Simulation summary

## CoFe₃ in P4/mmm
r²SCAN results
second-highest principal plasma energy divided by the highest: 0.95
flat-surface solar absorptance: 38 %
visible light transmission (VLT) at 10 nm film thickness: 24 %
−ε′/ε″ (633 nm): 0.04
spectral reflectance at 633 nm: 53 %
reflectivity difference ΔR between polarisations at λ = 633 nm: 2 points

## AlAuY₂ in Fm3̄m
r²SCAN results
second-highest principal plasma energy divided by the highest: 1
flat-surface solar absorptance: 47 %
visible light transmission (VLT) at 200 nm film thickness: 0.00 %
−ε′/ε″ (555 nm): 0.00
spectral reflectance at 555 nm: 46 %
reflectivity difference ΔR between polarisations at λ = 555 nm: 0 points

## GaFe₆ in R3̄m
r²SCAN results
second-highest principal plasma energy divided by the highest: 1
flat-surface solar absorptance: 38 %
visible light transmission (VLT) at 10 nm film thickness: 26 %
−ε′/ε″ (300 nm): 0.607
spectral reflectance at 300 nm: 59 %
reflectivity difference ΔR between polarisations at λ = 300 nm: 2 points

## Sn₂Sc₆O in P3̄m1
r²SCAN results
second-highest principal plasma energy divided by the highest: 1
flat-surface solar absorptance: 54 %
visible light transmission (VLT) at 10 nm film thickness: 32 %
−ε′/ε″ (633 nm): 0.00
spectral reflectance at 633 nm: 46 %
reflectivity difference ΔR between polarisations at λ = 633 nm: 8 points

## AlGa₃La₃ in Imm2
r2SCAN+rVV10 results
second-highest principal plasma energy divided by the highest: 0.62
flat-surface solar absorptance: 48 %
visible light transmission (VLT) at 10 nm film thickness: 23 %
−ε′/ε″ (633 nm): 0.00
spectral reflectance at 633 nm: 50 %
reflectivity difference ΔR between polarisations at λ = 633 nm: 3 points

## Hf2Zn in I4/mmm
r²SCAN results
second-highest principal plasma energy divided by the highest: 1
flat-surface solar absorptance: 47 %
visible light transmission (VLT) at 10 nm film thickness: 20 %
−ε′/ε″ (350 nm): 0.21
spectral reflectance at 350 nm: 51 %
reflectivity difference ΔR between polarisations at λ = 350 nm: 3 points

## Nd2CoAl4Ge2 in I4/mmm
r²SCAN results
second-highest principal plasma energy divided by the highest: 1
flat-surface solar absorptance: 51 %
visible light transmission (VLT) at 10 nm film thickness: 29 %
−ε′/ε″ (532 nm): 0.00
spectral reflectance at 532 nm: 43 %
reflectivity difference ΔR between polarisations at λ = 532 nm: 5 points

## Al₄Co₂Mn in R3̄m
r²SCAN results
second-highest principal plasma energy divided by the highest: 1
flat-surface solar absorptance: 47 %
visible light transmission (VLT) at 10 nm film thickness: 34 %
−ε′/ε″ (633 nm): 0.10
spectral reflectance at 633 nm: 52 %
reflectivity difference ΔR between polarisations at λ = 633 nm: 11 points

## V4W3Al in Im-3m
r²SCAN results
second-highest principal plasma energy divided by the highest: 1
flat-surface solar absorptance: 37 %
visible light transmission (VLT) at 10 nm film thickness: 22 %
−ε′/ε″ (633 nm): 0.15
spectral reflectance at 633 nm: 58 %
reflectivity difference ΔR between polarisations at λ = 633 nm: 0 points

## Hg₄Te₃S in P4̄m2
r2SCAN+rVV10 results
remark: only rough, in a semimetal
second-highest principal plasma energy divided by the highest: 1

## GaMgTm in P6̄2m
r²SCAN results
second-highest principal plasma energy divided by the highest: 0.66
flat-surface solar absorptance: 39 %
visible light transmission (VLT) at 10 nm film thickness: 17 %
−ε′/ε″ (633 nm): 0.081
spectral reflectance at 633 nm: 62 %
reflectivity difference ΔR between polarisations at λ = 633 nm: 1 points

## Ga₅Ge in Cmmm
r²SCAN results
second-highest principal plasma energy divided by the highest: 0.99
flat-surface solar absorptance: 9 %
visible light transmission (VLT) at 200 nm film thickness: 0.00 %
−ε′/ε″ (555 nm): 2.56
spectral reflectance at 555 nm: 90 %
reflectivity difference ΔR between polarisations at λ = 555 nm: 1 points

## In₈Se in I4/mmm
r²SCAN results
second-highest principal plasma energy divided by the highest: 0.86
flat-surface solar absorptance: 19 %
visible light transmission (VLT) at 200 nm film thickness: 0.00 %
−ε′/ε″ (555 nm): 1.64
spectral reflectance at 555 nm: 82 %
reflectivity difference ΔR between polarisations at λ = 555 nm: 5 points

## Sn₄LiTe₇ in P3̄m1
r2SCAN+rVV10 results
second-highest principal plasma energy divided by the highest: 1
flat-surface solar absorptance: 56 %
visible light transmission (VLT) at 10 nm film thickness: 38 %
−ε′/ε″ (633 nm): 0.00
spectral reflectance at 633 nm: 37 %
reflectivity difference ΔR between polarisations at λ = 633 nm: 2 points

## MgPd6Ga in Cmmm
r²SCAN results
second-highest principal plasma energy divided by the highest: 0.87
flat-surface solar absorptance: 35 %
visible light transmission (VLT) at 10 nm film thickness: 24 %
−ε′/ε″ (633 nm): 0.36
spectral reflectance at 633 nm: 63 %
reflectivity difference ΔR between polarisations at λ = 633 nm: 2 points

## Ni₆MgY₁₂ in Im3̄
r²SCAN results
second-highest principal plasma energy divided by the highest: 1
flat-surface solar absorptance: 41 %
visible light transmission (VLT) at 10 nm film thickness: 26 %
−ε′/ε″ (633 nm): 0.04
spectral reflectance at 633 nm: 51 %
reflectivity difference ΔR between polarisations at λ = 633 nm: 0 points

## Ba3Rh2In2 in Pbcm
r2SCAN+rVV10 results
second-highest principal plasma energy divided by the highest: 0.92
flat-surface solar absorptance: 45 %
visible light transmission (VLT) at 200 nm film thickness: 0.00 %
−ε′/ε″ (555 nm): 0.33
spectral reflectance at 555 nm: 54 %
reflectivity difference ΔR between polarisations at λ = 555 nm: 13 points

## RuNiCaB₂ in I4̄m2
r²SCAN results
second-highest principal plasma energy divided by the highest: 1
flat-surface solar absorptance: 50 %
visible light transmission (VLT) at 10 nm film thickness: 34 %
−ε′/ε″ (633 nm): 0.00
spectral reflectance at 633 nm: 46 %
reflectivity difference ΔR between polarisations at λ = 633 nm: 25 points

## Mn3Si in Fm-3m
r²SCAN results
second-highest principal plasma energy divided by the highest: 1
flat-surface solar absorptance: 50 %
visible light transmission (VLT) at 10 nm film thickness: 25 %
−ε′/ε″ (532 nm): 0.00
spectral reflectance at 532 nm: 48 %
reflectivity difference ΔR between polarisations at λ = 532 nm: 0 points

## W₃B₂ in I4₁/amd
r²SCAN results
second-highest principal plasma energy divided by the highest: 1
flat-surface solar absorptance: 35 %
visible light transmission (VLT) at 200 nm film thickness: 0.00 %
−ε′/ε″ (555 nm): 0.21
spectral reflectance at 555 nm: 60 %
reflectivity difference ΔR between polarisations at λ = 555 nm: 6 points

## CaCu4In in F-43m
r²SCAN results
second-highest principal plasma energy divided by the highest: 1
flat-surface solar absorptance: 39 %
visible light transmission (VLT) at 10 nm film thickness: 18 %
−ε′/ε″ (800 nm): 0.00
spectral reflectance at 800 nm: 53 %
reflectivity difference ΔR between polarisations at λ = 800 nm: 0 points

## Cu2SnTe3 in Imm2
r2SCAN+rVV10 results
remark: only rough, in a semimetal
second-highest principal plasma energy divided by the highest: 0.79

## Zr₆N₅ in C2/m
r²SCAN results
second-highest principal plasma energy divided by the highest: 0.99
flat-surface solar absorptance: 33 %
visible light transmission (VLT) at 10 nm film thickness: 23 %
−ε′/ε″ (633 nm): 0.60
spectral reflectance at 633 nm: 70 %
reflectivity difference ΔR between polarisations at λ = 633 nm: 2 points

## B-phase VO₂
r²SCAN results
second-highest principal plasma energy divided by the highest: 0.34
flat-surface solar absorptance: 73 %
visible light transmission (VLT) at 10 nm film thickness: 78 %
−ε′/ε″ (633 nm): 0.00
spectral reflectance at 633 nm: 19 %
reflectivity difference ΔR between polarisations at λ = 633 nm: 27 points